DFT results

amorphous SiO2 with 4.1 OH per nm², reaction O-SiH3* + H2O → O-SiH2(OH)* + H2 (co-reactant's ligand exchange; following O-H* + SiH3(NiPr2) → O-SiH3* + HNiPr2; the grafted Si is bonded to one O of the surface), 1.45 nm² cell
functional: r²SCAN+rVV10
remark: one patch of a glass that a learned potential made
Si-O distance at the transition state (a bond that the reaction forms): 1.77 Å
H-O distance at the transition state (a bond that the reaction forms): 1.39 Å
H-H distance at the transition state (a bond that the reaction forms): 1.02 Å
O-H distance at the transition state (a bond that the reaction breaks, shorter of two): 1.06 Å
O-H distance at the transition state (a bond that the reaction breaks, longer of two): 1.19 Å
Si-H distance at the transition state (a bond that the reaction breaks): 1.73 Å

clean Ru(0001) surface, band of the antisymmetric C-H stretch of CH3 bonded to three Ru (one mode per cell) at the reacting site before the step Me* + H* → CH4 (earlier: CH4 dissociates at a bond to H), 1.0 nm² supercell
functional: PBEsol
remark: such values missed their lab check in r2SCAN+rVV10
harmonic wavenumber: 2640 cm-1

isolated TiO₂(001) slab of 6 cation layers cleaved from bulk anatase (I41/amd), 2×2 cell, with 1 × (3 O replaced by 2 N) on each face per 57 Å² cell
functional: r²SCAN+rVV10
remark: not checked against measurements
spacing between cation layers 1 and 2 (counted from the surface, mean of both faces): 2.197 Å
spacing between cation layers 2 and 3 (counted from the surface, mean of both faces): 2.385 Å
spacing between cation layers 3 and 4 (counted from the surface, mean of both faces): 2.392 Å

amorphous In-Ga-Zn oxide (In:Ga:Zn = 5:1:6), O atom (bonded to 2 In and 2 Zn; 2.87 Å from the defect) at interstitial H (charge -1; as H on metal; nearest metals In at 1.8 Å, Zn at 2.2 Å, Zn at 2.5 Å, Zn at 3.2 Å and In at 3.3 Å)
functional: LAK on r²SCAN geometries
remark: such values missed their lab check; a learned potential made the glass; usually not the lowest form at this charge; the sign means little, as η is near 1
quadrupole coupling C_Q of ¹⁷O: 2.89 MHz

amorphous InGaZnO4 (cooled at 270 K/ps), O atom (bonded to 1 In, 1 Ga and 2 Zn at 1.87 to 2.20 Å), defect-free, quenched sample 1
functional: r²SCAN with semicore states
remark: such values missed their lab check; a learned potential made the glass
quadrupole coupling C_Q of ¹⁷O: -2.19 MHz

Si dangling bond back-bonded to two N and one O near the Si₂N₂O/Si(001) interface, 3.5 Å into the amorphous Si2N2O from interface 1, total charge 0, reaction: Si-H + HF → Si-F + H2
functional: HISS + transition-state theory with a kT/h prefactor
remark: one path at one site in one model; not checked against measurements
log10 of the zero-point-corrected forward rate per second (at 125 °C): -6.1
log10 of the zero-point-corrected forward rate per second (at 400 °C): 1.9

Ge(100)-(2×1), with one OH and one H on each dimer, and every OH on the same side of the row, band of the Hf-Cl stretch of Cl bonded to Hf (the higher in wavenumber of 2 such; one mode per cell) at the reacting site after the step O-H* + HfCl4 → O-HfCl3* + HCl, 1.3 nm² cell
functional: PBEsol
remark: the product may have lower forms
harmonic wavenumber: 375 cm-1

ion-pair production in the gas phase (e + NbCl₅(NH₃) → NbCl₄(NH₃)⁺ + Cl⁻ + e)
functional: PBE0-D3(BJ)//ωB97X-D3(BJ)
remark: not checked against measurements
thermochemical threshold energy at 0 K: 6.76 eV